Calculated properties

ZrCuAl (Imma)
functional: PBEsol
net moment: 0.20 μB per atom

CuFe2S6 (Pnnm)
functional: PBE
net moment: 0.00 μB per atom

CePrAl2O6 (R32)
functional: PBE
remark: 4f moments left out
net moment: 0.10 μB per atom

calcium magnesium germanide CaMgGe (#62)
functional: HSE06
net moment: 0.00 μB per atom

Mn-Ni-Cu compound MnNi<sub>2</sub>Cu (#139)
functional: PBE
net moment: 0.00 μB per atom

Os-Be compound OsBe<sub>5</sub> (#216)
functional: r2SCAN
net moment: 0.00 μB per atom

La<sub>2</sub>Mn<sub>2</sub>Si<sub>2</sub>C (#12)
functional: r2SCAN
net moment: 0.00 μB per atom

chromium(III) oxychloride (#59)
functional: r2SCAN+rVV10
remark: the magnetic order is undecided
net moment: 1.00 μB per atom

calcium nickel ruthenium boride CaNi<sub>2</sub>RuB<sub>2</sub> (#191)
functional: r2SCAN
net moment: 0.00 μB per atom

barium gallium telluride BaGa<sub>4</sub>Te<sub>5</sub> (#12)
functional: r2SCAN+rVV10
net moment: 0.00 μB per atom

rubidium gadolinium fluoride RbGd<sub>2</sub>F<sub>7</sub> (#166)
functional: PBE
net moment: 0.00 μB per atom

Li<sub>5</sub>Nb<sub>3</sub>O<sub>6</sub>F<sub>3</sub> (#189)
functional: r2SCAN
net moment: 0.00 μB per atom

cotunnite-type MnF2 (Pnma)
functional: r2SCAN+U
net moment: 0.00 μB per atom

Cr<sub>2</sub>ClF<sub>5</sub> (#5)
functional: r2SCAN+U
net moment: 0.00 μB per atom

potassium gadolinium telluride KGdTe<sub>2</sub> (#166)
functional: r2SCAN
net moment: 0.00 μB per atom

ZnBe2N2 (I4/mmm)
functional: PBEsol
net moment: 0.00 μB per atom

magnesium cadmium antimonide Mg<sub>2</sub>CdSb<sub>2</sub> (#8)
functional: r2SCAN+rVV10
net moment: 0.00 μB per atom

cesium lithium titanium telluride Cs<sub>2</sub>Li<sub>2</sub>TiTe<sub>4</sub> (#72)
functional: PBE
net moment: 0.00 μB per atom

WRe3Al4 (P4mm)
functional: r2SCAN
net moment: 0.00 μB per atom

LuBiO<sub>2</sub>Se (#11)
functional: HSE06+D3
net moment: 0.00 μB per atom

Ca<sub>3</sub>SiO (#62)
functional: PBE
net moment: 0.00 μB per atom

Nb<sub>6</sub>O<sub>12</sub>I<sub>7</sub> (#12)
functional: r2SCAN
net moment: 0.00 μB per atom

Mn<sub>4</sub>NCl<sub>5</sub> (#12)
functional: r2SCAN+U+rVV10
net moment: 0.00 μB per atom

cesium thallium fluoride CsTl<sub>2</sub>F<sub>3</sub> (#139)
functional: r2SCAN+rVV10
net moment: 0.00 μB per atom